Compound & Symmetry & Case & Theory & Lowest optical phonon at the zone centre (negative if imaginary) [cm⁻¹] \\
\hline
CaSc2Rh3 & P4/mmm & on the lattice of CaSc2Pt3 & hybrid DFT (HSE06) & 69.49 \\